Computed values

* Sc$_{2}$PtAg (space group P4/mmm): OFR2 mean Fermi velocity 5.494 10⁵ m/s
* Ba$_{4}$FeCoO$_{6}$ (space group C2/m): HISS bulk modulus 96 GPa
* CuCdAlS$_{3}$ (space group Cm): r2SCAN (remark: without LO-TO splitting) highest zone-center phonon frequency 470 cm-1
* Be$_{3}$CdSe$_{4}$ (space group P-43m): PBEsol+D3(BJ) (remark: doubtful: it includes the strain energy of another functional's geometry) energy of mixing from BeSe and CdSe in the F-43m structure 57.99 meV/atom
* Y$_{2}$ZrP$_{3}$ (space group I4/mmm), +0.5% (001) biaxial strain: PBEsol calculated band gap 0.0 eV
* HgCu$_{4}$ (space group I4/m), uniaxial strain ∥ [110]: -2%: r2SCAN volume 13 Å³/atom
* Pt$_{2}$B (space group P6$_{3}$/mmc), +0.75% (0001) biaxial strain: PET-OMat-S (machine-learned potential) energy relative to the unstrained cell 0.987 meV/atom, mean in-plane stress, positive in tension 1.625 GPa
* NaSr$_{2}$LaSe$_{4}$ (space group P2/m), -0.5% (001) biaxial strain: PBEsol static dielectric constant 14